With BEEF-vdW, we obtain for Ti3Se3S2Te in Cm, #8 a density of states within about 0.4 eV of the Fermi level of 0.428 states/eV per atom and an energy of mixing from Ti3S5Te and Ti3Se5Te in the P31m structure of -7.600 meV/atom.